Simulation summary

According to DFT-r2SCAN, a Zn atom (bonded to 4 O; 3.16 Å from the defect) at interstitial H (charge -1; as a hydroxyl; nearest metals Zn at 2.4 Å, Ga at 2.5 Å, Ga at 2.5 Å, In at 2.7 Å and Zn at 3.2 Å) in non-crystalline InGaZnO4 (remark: not checked against measurements; a learned potential made the glass; metals trap two of the electrons, and in HSE06 such forms are almost never as stable as charge +1; includes a lasting rearrangement of the glass; without the cell's charged background, about 0.2 eV higher per unit of positive charge; with the core hole its sign may differ) has an initial-state Zn 1s core-level shift (CLS) from the mean Zn binding energy in the defect-free film of 0.08 eV and a change in the atom's initial-state Zn 1s binding energy on introducing the defect of 0.30 eV.